Calculated properties

Ga4AlP2BiSb2 (Cm) was studied in r2SCAN, where its volume equals 25.6 Å³/atom.